## GeTe, neutral Ge-on-Te antisite in a sheet, 36-atom cell
sX-LDA results
calculated largest energy gap near the Fermi level: 0.551 eV
calculated HOMO-LUMO gap: 0.020 eV

## Al8PAs5Sb2 (Pm), neutral aluminum monovacancy (site 6 of 8), cell size N_atoms = 64
HSE06 results
calculated largest energy gap near the Fermi level: 1.123 eV
calculated HOMO-LUMO gap: 0.000 eV